First-principles data

* bare Si0.5Ge0.5(100) in the p(2×2) buckled-dimer reconstruction, Cl atom (bonded to Zr; one of 2 alike) of intact adsorbed ZrCl4, coverage 0.82 × 10¹⁴ cm⁻²: r2SCAN+rVV10 (remark: one random arrangement of the alloy) r(Cl-Zr) 2.34 angstrom, height above the topmost non-hydrogen atom of the adsorbate-free surface 3.5 angstrom
* bare Si(111), with adatoms and rest atoms (2×2), Cl atom (in Cl3Zr; bonded to Zr; one of 3 alike) of reacted ZrCl4 (split into Cl3Zr (on Si) and Cl (on Si)), coverage 0.65 × 10¹⁴ cm⁻²: r2SCAN+rVV10 (remark: the real surface's full reconstruction is left out; other products may be lower) r(Cl-Zr) 2.34 angstrom, height above the topmost non-hydrogen atom of the adsorbate-free surface 3.3 angstrom